DFT results

MACE-MPA-0 (machine-learned potential) predicts that PbGeTeO6 (P312) has an average volume per atom of 14.3 Å³/atom.